[isotropic Eliashberg theory in r2SCAN] lithium palladium hydride (Li2Pd2H3) (space group P4/mmm), spin-orbit: if heavy: superconducting Tc within the isotropic approximation to Eliashberg theory = 6.4 K
[isotropic Eliashberg theory in r2SCAN] Hf5TiN5 (space group C2/m): superconducting Tc within the isotropic approximation to Eliashberg theory = 4.9 K
[isotropic Eliashberg theory in r2SCAN] molybdenum silicide (Mo2Si) (space group I4/mcm), spin-orbit: if heavy: superconducting Tc within the isotropic approximation to Eliashberg theory = 5.1 K
[isotropic Eliashberg theory in r2SCAN] nickel aluminum silicide (Ni2AlSi) (space group Fm-3m): superconducting Tc within the isotropic approximation to Eliashberg theory = 0.2 K
[isotropic Eliashberg theory in r2SCAN] intermetallic Zr5Ti3Tc (space group R3), spin-orbit: if heavy: superconducting Tc within the isotropic approximation to Eliashberg theory = 8.0 K
[isotropic Eliashberg theory in r2SCAN] intermetallic MgAl2 (space group Fd-3m): superconducting Tc within the isotropic approximation to Eliashberg theory = 0.6 K
[isotropic Eliashberg theory in r2SCAN] rhodium boride (Rh2B) (space group Pbcn), spin-orbit: if heavy: superconducting Tc within the isotropic approximation to Eliashberg theory = 0.4 K
[isotropic Eliashberg theory in PBEsol] intermetallic La2YMg2 (space group I4/mmm): superconducting Tc within the isotropic approximation to Eliashberg theory = 3.0 K
[isotropic Eliashberg theory in PBEsol] titanium niobium carbide (TiNb2C3) (space group C2/m): superconducting Tc within the isotropic approximation to Eliashberg theory = 5.1 K
[isotropic Eliashberg theory in PBEsol] LiLa2O3 (space group Immm): superconducting Tc within the isotropic approximation to Eliashberg theory = 0.4 K
[Eliashberg theory (on r2SCAN's linear response, with PBEsol's spin-orbit correction)] intermetallic Ta7W (space group Im-3m), spin-orbit: if heavy: superconducting Tc within the isotropic approximation to Eliashberg theory = 6.0 K, r2SCAN superconducting critical temperature from the anisotropic Eliashberg equations with any spin–orbit coupling (SOC) correction applied = 6.2 K, electron-phonon coupling constant λ = 0.83, ω_log (r2SCAN, with any SOC correction) = 13.0 meV, Sommerfeld constant from r2SCAN with any spin-orbit coupling correction included = 39.17 mJ/(mol K²), r2SCAN London penetration depth λL in the clean limit, including any SOC correction = 34 nm
[isotropic Eliashberg theory in r2SCAN] zirconium niobium germanide (ZrNb2Ge6) (space group C222): superconducting Tc within the isotropic approximation to Eliashberg theory = 0.0 K
[isotropic Eliashberg theory in r2SCAN] zinc aluminum silicide (ZnAl6Si2) (space group C2/m), spin-orbit: if heavy: superconducting Tc within the isotropic approximation to Eliashberg theory = 6.0 K
[isotropic Eliashberg theory in r2SCAN] intermetallic Zr8Tc (space group C2/m): superconducting Tc within the isotropic approximation to Eliashberg theory = 5.7 K
[isotropic Eliashberg theory in r2SCAN] Sc7S8 (space group Fm-3m), spin-orbit: if heavy: superconducting Tc within the isotropic approximation to Eliashberg theory = 0.4 K
[isotropic Eliashberg theory in r2SCAN] lithium barium zinc silicide (LiBa3Zn2Si3) (space group P-62m), spin-orbit: if heavy: superconducting Tc within the isotropic approximation to Eliashberg theory = 0.1 K
[isotropic Eliashberg theory in PBEsol] Cu7Be6 (space group R-3m): superconducting Tc within the isotropic approximation to Eliashberg theory = 0.5 K
[Eliashberg theory (on r2SCAN's linear response, with PBEsol's spin-orbit correction)] Cr3Si-type Zr3Hg, spin-orbit: if heavy: superconducting Tc within the isotropic approximation to Eliashberg theory = 0.0 K, r2SCAN superconducting critical temperature from the anisotropic Eliashberg equations with any spin–orbit coupling (SOC) correction applied = 0.0 K, electron-phonon coupling constant λ = 0.33, ω_log (r2SCAN, with any SOC correction) = 14.7 meV, Sommerfeld constant from r2SCAN with any spin-orbit coupling correction included = 9.24 mJ/(mol K²), product λ⟨ω²⟩ of EPC constant and mean square phonon frequency in r2SCAN, with any SOC correction = 88 meV²
[isotropic Eliashberg theory in r2SCAN] vanadium molybdenum germanide (V5MoGe2) (space group P-4m2), spin-orbit: if heavy: superconducting Tc within the isotropic approximation to Eliashberg theory = 17.8 K
[isotropic Eliashberg theory in r2SCAN] Zr7N (space group R-3), spin-orbit: if heavy: superconducting Tc within the isotropic approximation to Eliashberg theory = 6.6 K
[isotropic Eliashberg theory in r2SCAN] intermetallic YZn10Al2 (space group Fmmm): superconducting Tc within the isotropic approximation to Eliashberg theory = 0.2 K
[isotropic Eliashberg theory in r2SCAN] magnesium tungsten carbide (MgW2C3) (space group P63/mmc): superconducting Tc within the isotropic approximation to Eliashberg theory = 14.6 K
[isotropic Eliashberg theory in r2SCAN] Sc2TcRu (space group Fm-3m): superconducting Tc within the isotropic approximation to Eliashberg theory = 6.7 K
[Eliashberg theory (on r2SCAN's linear response, with PBEsol's spin-orbit correction)] intermetallic HfNb (space group Imma), spin-orbit: if heavy: superconducting Tc within the isotropic approximation to Eliashberg theory = 12.8 K, r2SCAN superconducting critical temperature from the anisotropic Eliashberg equations with any spin–orbit coupling (SOC) correction applied = 13.2 K, electron-phonon coupling constant λ = 1.42, ω_log (r2SCAN, with any SOC correction) = 10.7 meV, Sommerfeld constant from r2SCAN with any spin-orbit coupling correction included = 15.56 mJ/(mol K²), r2SCAN London penetration depth λL in the clean limit, including any SOC correction = 67 nm [lab value: Nb0.5Hf0.5 (alloy, bcc, Im-3m): superconducting temperature 7.2 K (polycrystal, cold-worked)]
[isotropic Eliashberg theory in r2SCAN] sodium carbide (NaC6) (space group P6/mmm), spin-orbit: if heavy: superconducting Tc within the isotropic approximation to Eliashberg theory = 24.5 K
[isotropic Eliashberg theory in r2SCAN] intermetallic NiCu7 (space group Fm-3m): superconducting Tc within the isotropic approximation to Eliashberg theory = 0.0 K
[isotropic Eliashberg theory in PBEsol] molybdenum technetium silicide (Mo3Tc2Si3) (space group I4/m): superconducting Tc within the isotropic approximation to Eliashberg theory = 14.6 K
[Eliashberg theory (on r2SCAN's linear response, with PBEsol's spin-orbit correction)] tantalum niobium nitride (TaNbN3) (space group R-3), spin-orbit: if heavy: superconducting Tc within the isotropic approximation to Eliashberg theory = 27.7 K, r2SCAN superconducting critical temperature from the anisotropic Eliashberg equations with any spin–orbit coupling (SOC) correction applied = 29.1 K, electron-phonon coupling constant λ = 1.59, ω_log (r2SCAN, with any SOC correction) = 20.1 meV, Sommerfeld constant from r2SCAN with any spin-orbit coupling correction included = 13.12 mJ/(mol K²), r2SCAN London penetration depth λL in the clean limit, including any SOC correction = 102 nm
[Eliashberg theory (on r2SCAN's linear response, with PBEsol's spin-orbit correction)] intermetallic Ta5NbSn2 (space group P-4m2), spin-orbit: if heavy: superconducting Tc within the isotropic approximation to Eliashberg theory = 14.1 K, r2SCAN superconducting critical temperature from the anisotropic Eliashberg equations with any spin–orbit coupling (SOC) correction applied = 14.1 K, electron-phonon coupling constant λ = 1.64, ω_log (r2SCAN, with any SOC correction) = 9.6 meV, Sommerfeld constant from r2SCAN with any spin-orbit coupling correction included = 56.40 mJ/(mol K²), r2SCAN London penetration depth λL in the clean limit, including any SOC correction = 94 nm
[isotropic Eliashberg theory in r2SCAN] Ti3C2N (space group Immm): superconducting Tc within the isotropic approximation to Eliashberg theory = 0.5 K
[isotropic Eliashberg theory in PBEsol] molybdenum carbide (Mo3C2) (space group C2/m): superconducting Tc within the isotropic approximation to Eliashberg theory = 15.5 K [lab value: Mo3C2 (hexagonal, P63/mmc): superconducting temperature 8 K]
[isotropic Eliashberg theory in r2SCAN] Ti2MoC2N (space group P63/mmc), spin-orbit: if heavy: superconducting Tc within the isotropic approximation to Eliashberg theory = 19.0 K